amorphous HfO₂ bearing 6.7 OH groups per square nanometer, surface Hf atom (bonded to 6 O, and to I of the adsorbate; 3.2 Å below the adsorbate-free surface's top heavy atom) beside reacted HI (split into I (on Hf) and H (on O)), surface coverage 0.84 nm⁻² / r²SCAN+rVV10 (remark: one small patch, and a learned potential made the glass; other products may be lower) / smallest bonded Hf–O distance 2.02 angstrom / maximum bond distance r_max(Hf–O) 2.33 angstrom / Hf–I(ads) bond length 3.10 angstrom